PdCr2O6 (space group Pnnm) / r2SCAN+U / mass-specific isochoric heat capacity at 298 K 0.518 J/g·K